Computed values

| compound | symmetry | method | V/N [Å³ per atom] |
|---|---|---|---|
| Li2Cu2TiS4 | I-42m | DFT-r2SCAN | 18.9 |